Calculated properties

Crystal & System & Theory & Remark & Transition-state energy relative to that on the clean surface, both referenced to the gas phase [eV] \\
\hline
SiH3Cl* → SiH3* + Cl* on Ni/Si-terminated NiSi(111) with 1.3 iPr-amd per nm² & 1.54 nm² cell, iPr-amd: N,N'-diisopropylacetamidinate & RPBE//rev-vdW-DF2 & the clean surface was searched harder than the layer; only an estimate, as no saddle converged; the clean surface's cell may differ in width; it binds differently on the clean surface & 0.27 \\
dissociation of adsorbed SiH3Cl into adsorbed SiH3 and Cl on the I-covered, Si-terminated NbSi2(10-12) surface (5.2 I nm⁻²) & A = 1.53 nm² & r2SCAN+rVV10//rev-vdW-DF2 & the same calculation in rev-vdW-DF2 missed its lab check on clean surfaces' barriers; the saddle has no imaginary mode on a rigid slab; the surface itself rearranges; the layer rearranges into a higher form than its reference, and a lower one may exist; it binds differently on the clean surface & 0.65 \\
the reaction CH3CH2I* → CH3CHI* + H* on Ru(0001) precovered with 9.8 CO per nm² & 1.02 nm² cell & rev-vdW-DF2 & this method missed its lab check on clean surfaces' barriers; the clean surface's value is doubtful; further bonds break past the saddle & 1.08 \\
the reaction MoOCl4* → MoOCl3* + Cl* on Mo(321) precovered with 7.2 CH3 per nm² & 1.11 nm² cell & r2SCAN+rVV10//rev-vdW-DF2 & the same calculation in rev-vdW-DF2 missed its lab check on clean surfaces' barriers; the saddle has no imaginary mode on a rigid slab; the layer rearranges into a higher form than its reference, and a lower one may exist; the search may have missed a lower arrangement of the layer & 4.03 \\
SiH2Cl2* → SiH2Cl* + Cl* on Co/Si-terminated CoSi(100) with 1.3 iPr-amd per nm² & 1.56 nm² cell, iPr-amd: N,N'-diisopropylacetamidinate & rev-vdW-DF2 & this method missed its lab check on clean surfaces' barriers; the barrier may be too high, as the path starts above the reactants' lowest state; the clean surface's value is doubtful; the clean surface's cell may differ in width & 0.05 \\
the reaction Si2H6* → 2 SiH3* on Si-terminated Mo3Si(110) precovered with 3.7 PF3 per nm² & 1.35 nm² cell & RPBE//rev-vdW-DF2 & the layer rearranges into a higher form than its reference, and a lower one may exist; the saddle is mainly another motion than the bond's breaking; the clean surface's value is doubtful & 1.28 \\
reaction AlH3(N(CH3)3)* → AlH2(N(CH3)3)* + H* on Al/Ir-terminated IrAl(110) precovered with 15.6 Ir per nm² & A = 1.02 nm² & rev-vdW-DF2 & this method missed its lab check on clean surfaces' barriers; the clean surface's value is doubtful & -0.43 \\
reaction TiCpCl3* → Ti(cyclo[CCHCHCHCH])Cl3* + H* on Al-terminated Al3Ti(110) precovered with 5.0 C2H5 per nm² & A = 1.4 nm² & RPBE//rev-vdW-DF2 & the layer rearranges into a higher form than its reference, and a lower one may exist; it binds differently on the clean surface & 2.69 \\
reaction Rh(acac)(cod)* → Rh(cod)* + acac* on Rh(111) precovered with 23.5 B per nm² & 1.57 nm² cell, acac: acetylacetonate, cod: 1,5-cyclooctadiene & r2SCAN+rVV10//rev-vdW-DF2 & the same calculation in rev-vdW-DF2 missed its lab check on clean surfaces' barriers; the layer has a lower arrangement that the search missed; the barrier may be far too high, as the path may not begin at the reactant's lowest pose; the saddle has no imaginary mode on a rigid slab; the surface itself rearranges; the search may have missed a lower arrangement of the layer; DFT didn't follow the whole path; the saddle is mainly another motion than the bond's breaking; the slab's lower magnetic state isn't used; it binds differently on the clean surface; the clean surface's value is doubtful & 0.67 \\
reaction SiH2I2* → SiH2I* + I* on Si-terminated IrSi(011) (axes b < a < c) precovered with 4.4 PF3 per nm² & A = 1.57 nm² & rev-vdW-DF2 & this method missed its lab check on clean surfaces' barriers; it binds differently on the clean surface; the clean surface's value is doubtful & 1.41 \\
decomposition of adsorbed TaBr5 to adsorbed TaBr4 and adsorbed Br on silicon-terminated TaSi2(10-12) with 11.8 preadsorbed silicon atoms per square nanometer & A = 1.53 nm² & rev-vdW-DF2 & this method missed its lab check on clean surfaces' barriers; the clean surface was searched harder than the layer & 0.56 \\
reaction Ir(C2H4)2(acac)* + O* → Ir(CH3C(O)CC(CH3)O)(C2H4)2* + OH* on Ir(111) precovered with 7.4 O per nm² & 1.61 nm² cell, acac: acetylacetonate & rev-vdW-DF2 & this method missed its lab check on clean surfaces' barriers; the clean surface's cell may differ in width & 1.46 \\
the reaction SiCl3* → SiCl2* + Cl* on Ru/Si-terminated CsCl-type RuSi(110) precovered with 14.4 Si per nm² & 0.97 nm² cell & RPBE//rev-vdW-DF2 & the clean surface's value is doubtful & 0.50 \\
the reaction Al(CH3)2Cl* → Al(CH3)2* + Cl* on Al/Ni-terminated NiAl(110) precovered with 2.4 acac per nm² & 1.64 nm² cell, acac: acetylacetonate & optB88-vdW//rev-vdW-DF2 & the same calculation in rev-vdW-DF2 missed its lab check on clean surfaces' barriers; the saddle has no imaginary mode on a rigid slab; the clean surface's cell may differ in width & -0.29 \\
reaction Pt(CH3)3(Cp)* → Pt(CH3)3* + (Cp)* on Si-terminated PtSi(011) (axes b < a < c) precovered with 15.8 Si per nm² & A = 1.58 nm² & r2SCAN+rVV10//rev-vdW-DF2 & the same calculation in rev-vdW-DF2 missed its lab check on clean surfaces' barriers; the search may have missed a lower arrangement of the layer; the clean surface's value is doubtful; DFT didn't follow the whole path; it binds differently on the clean surface & 0.16 \\
reaction SiCl4* → SiCl3* + Cl* on Si-terminated tetragonal MoSi2(112) precovered with 3.6 (Cp) per nm² & A = 1.65 nm² & rev-vdW-DF2 & this method missed its lab check on clean surfaces' barriers; the barrier may be too high, as the path starts above the reactants' lowest state; the layer rearranges into a higher form than its reference, and a lower one may exist; the search may have missed a lower arrangement of the layer; the saddle is mainly another motion than the bond's breaking; the clean surface's cell may differ in width & 1.95 \\
elementary step Al(C2H5)3* → Al(C2H5)2* + C2H5* on RhAl(110) (Al/Rh termination) precovered with 5.9 Cl per nm² & A = 1.01 nm² & r2SCAN+rVV10//rev-vdW-DF2 & the same calculation in rev-vdW-DF2 missed its lab check on clean surfaces' barriers; the saddle has no imaginary mode on a rigid slab; the layer rearranges into a higher form than its reference, and a lower one may exist; it binds differently on the clean surface & 1.09 \\
reaction Ti(CH3)2Cp2* → Ti(CH3)Cp2* + CH3* on Si-terminated C54-TiSi2(111) precovered with 17.6 Ti per nm² & A = 1.82 nm² & RPBE//rev-vdW-DF2 & the program warned about an electronic state; a lower path, on which other bonds change too, may exist; only an estimate, as no saddle converged; it binds differently on the clean surface & -0.88 \\
elementary step Ni(CO)4* → Ni(CO)3* + CO* over the Si termination of NiSi2(111) in the presence of preadsorbed nickel (15.6 atoms/nm²) & A = 1.15 nm² & r2SCAN+rVV10//rev-vdW-DF2 & the same calculation in rev-vdW-DF2 missed its lab check on clean surfaces' barriers; the saddle is mainly another motion than the bond's breaking; it binds differently on the clean surface & -1.41 \\
reaction Cu(Me-amd)* → Cu(CH3NC(CH3)NCH2)* + H* on Al-terminated θ-CuAl2(001) precovered with 2.2 Me-amd per nm² & 1.83 nm² cell, Me-amd: N,N'-dimethylacetamidinate & RPBE//rev-vdW-DF2 & the layer has a lower arrangement that the search missed; the surface itself rearranges; the layer rearranges into a higher form than its reference, and a lower one may exist; the clean surface was searched harder than the layer; the clean surface's cell may differ in width & 1.67 \\
the reaction SiH3Cl* → SiH2Cl* + H* on Si-terminated MnP-type RhSi(011) (axes b < a < c) precovered with 12.6 Si per nm² & 1.58 nm² cell & r2SCAN+rVV10//rev-vdW-DF2 & the same calculation in rev-vdW-DF2 missed its lab check on clean surfaces' barriers; the search may have missed a lower arrangement of the layer; it binds differently on the clean surface & 0.47 \\
reaction AlH(CH3)2* → AlH(CH3)* + CH3* on Al/Sc-terminated Al3Sc(111) precovered with 4.3 N(CH3)2 per nm² & A = 1.16 nm² & RPBE//rev-vdW-DF2 & the barrier may be far too high, as the path may not begin at the reactant's lowest pose; the surface itself rearranges; it binds differently on the clean surface & 1.86 \\